formula	theory	remark	d-band centre of top-layer Ni relative to the Fermi level [eV]
one layer of pseudomorphic Ni on Cu(100)	DFT-PBEsol	the added element's arrangement is assumed	-1.08